According to r2SCAN+rVV10//rev-vdW-DF2, CH$_4$(a) → CH$_3$(a) + H(a) on NiAl(110)-Al/Ni (remark: not checked against measurements) has a reaction energy (each species adsorbed separately) of 0.33 eV. According to optB88-vdW//r2SCAN+rVV10, the reaction RuO4 → RuO3* + O* at a full inhibitor layer of 1,3-dimethylimidazol-2-ylidene (bound by IMe → C5H7N2* + ½ H2; 3.8 per nm²) on bare Ru(0001) (1.57 nm² cell) (remark: not checked against measurements; the inhibitors move aside, over an unknown barrier) has a reaction energy (from the separated reactants to the adsorbed products) of -2.35 eV. At the optB88-vdW//r2SCAN+rVV10 level, the reaction [C2H3O2]* + Mo(NtBu)2(NMe2)2 → NMe2* + [C2H3O2]Mo(NtBu)2(NMe2) (Mo(NtBu)2(NMe2)2 = bis(tert-butylimido)bis(dimethylamido)molybdenum) at a full inhibitor layer of acetic acid (bound by AcOH + OH* → C2H3O2* + H2O; 3.4 per nm²), less one molecule per cell, on amorphous SiO2 with 4.1 OH per nm² (1.45 nm² cell) (remark: not checked against measurements; one patch of a glass that a learned potential made; the slab has a lower form) shows a reaction energy (from the separated reactants to the adsorbed products) of -1.34 eV. At the r2SCAN+rVV10//rev-vdW-DF2 level, the reaction Co(Cp)* + O* → Co(cyclo[CCHCHCHCH])* + OH* on Co(0001) (remark: this method puts whole depositions too far uphill) shows a reaction energy (each species adsorbed separately) of 0.27 eV. At the optB88-vdW//rev-vdW-DF2 level, the reaction W((CH3)3CN)2(N(CH3)2)2* → W((CH3)3CN)2(N(CH3)2)* + N(CH3)2* on W(110) (remark: this method puts whole depositions too far uphill) shows a reaction energy (each species adsorbed separately) of -0.86 eV. At the r2SCAN+rVV10 level, the reaction AcOH → OAc* + H* (by O-H scission; AcOH = acetic acid) on bare Pt(111) (1.07 nm² cell) (remark: not checked against measurements; its electronic state is in doubt) shows a reaction energy (from the separated reactants to the adsorbed products) of -0.97 eV. According to optB88-vdW//r2SCAN+rVV10, the reaction AlMe3 → C3H8Al* + H* (by C-H scission; AlMe3 = trimethylaluminium) on clean (110) surface of molybdenum (surface cell area 1.12 nm²) (remark: not checked against measurements) has a reaction energy (from the separated reactants to the adsorbed products, with the surface annealed) of -2.61 eV. At the r2SCAN+rVV10//rev-vdW-DF2 level, AlHCl(a) → AlCl(a) + H(a) on the Al-terminated (110) face of Al$_3$Ta (remark: this method puts whole depositions too far uphill) shows a reaction energy (each species adsorbed separately) of 0.73 eV. According to rev-vdW-DF2, C$_2$H$_5$ ligand loss (Al(Me-amd)(C$_2$H$_5$)* → Al(Me-amd)* + C$_2$H$_5$*) on Al$_3$Sc(111) with mixed Al/Sc termination (Me-amd: N,N'-dimethylacetamidinate) (remark: this method puts whole depositions too far uphill) has a reaction energy (each species adsorbed separately) of 0.34 eV. According to RPBE//rev-vdW-DF2, the reaction Ir(C2H5)F5* → Ir(C2H4)F5* + H* on Ir(111) (remark: this method puts whole depositions too far uphill) has a reaction energy (each species adsorbed separately) of -0.25 eV. At the RPBE//rev-vdW-DF2 level, the reaction chain-C6* → CCCC* + C2* on Si-terminated IrSi(011) (axes b < a < c) (chain-C6: a chain of bare carbon atoms) (remark: not checked against measurements) shows a reaction energy (each species adsorbed separately) of 0.80 eV. According to RPBE//rev-vdW-DF2, surface decomposition of SiHF* to SiH* + F* on the Si termination of tetragonal-phase MoSi$_2$(112) (remark: not checked against measurements; the surface itself rearranges) has a reaction energy (each species adsorbed separately) of -0.38 eV.